Calculated properties

| compound | symmetry | system | method | remark | result |
|---|---|---|---|---|---|
| alpha-Al2O3 | R-3c | F(O)–V(O) pair, charge +1, atom: O with 4 Al at 1.88 to 1.96 Å, 2.6 Å from the defect | HSE06 ΔSCF on r2SCAN geometries | such values missed their lab check | ΔEB(O 1s) relative to the perfect crystal 0.50 eV |
| *SiCl3F → *SiCl3 + *F on NbSi2(10-12) (Si-terminated) | - | - | RPBE//rev-vdW-DF2 | the saddle is mainly another motion than the bond's breaking | ETS − E(gas-phase reactant) 1.07 eV |
| Be + Co system (two neutral atoms in free space) | - | lowest-lying state found, central collision (b = 0), energy in the centre-of-mass frame | scalar-relativistic MP2 | not checked against measurements | internuclear separation at closest approach for E = 30 eV 0.859 Å; internuclear separation at closest approach for E = 100 eV 0.649 Å; internuclear separation at closest approach for E = 300 eV 0.4617 Å; internuclear separation at closest approach for E = 1000 eV 0.2895 Å; internuclear separation at closest approach for E = 3000 eV 0.1749 Å |
| an adlayer of OH on Si-terminated tetragonal MoSi2(112) | - | 1.24 nm² cell | optB88-vdW//rev-vdW-DF2 | not checked against measurements; the surface itself rearranges | mean formation energy per adsorbate at 6.5 per nm², against H2O(g) and H2(g) -1.28 eV; mean formation energy per adsorbate at 9.7 per nm², against H2O(g) and H2(g) -1.17 eV; mean formation energy per adsorbate at 11.3 per nm², against H2O(g) and H2(g) -1.14 eV; mean formation energy per adsorbate at 12.9 per nm², against H2O(g) and H2(g) -1.12 eV |
| amorphous In-Ga-O with In:Ga = 3:1 | - | O atom (bonded to 4 In at 2.15 to 2.29 Å), undefected host, quenched structure no. 3 | r2SCAN meta-GGA | such values missed their lab check; a learned potential made the glass | C_Q(¹⁷O) 4.74 MHz; electric-field-gradient (EFG) asymmetry η 0.38 |
| β-Ga2O3 | C2/m | point defect Fe(i), in the lowest-energy configuration along its migration path | HSE06 hybrid DFT | a rival form or path lies close; not checked against measurements | defect relaxation volume in charge state +2 at EF = E_VBM 16.2 Å³; relaxation volume for q = +2, EF at the CBM 31.0 Å³ |
| regular Si-Si bond with added O near the interface of nitrided SiO2 on Si(001) | - | d_int = 1.2 Å (in Si, from interface #1) | r2SCAN meta-GGA | one site in one model; shallow levels aren't counted | charge state stable for all Fermi levels in the Si band gap 0.00 e |
| hcp Ru (42-63) twin boundary | - | - | PBEsol + Landauer transport | the same calculation in r2SCAN missed its lab check | specific resistance 0.782 fΩ m²; mean electron reflection probability 54.8 %; conductance per area from the Landauer formula 0.7007 ×10¹⁵ S/m² |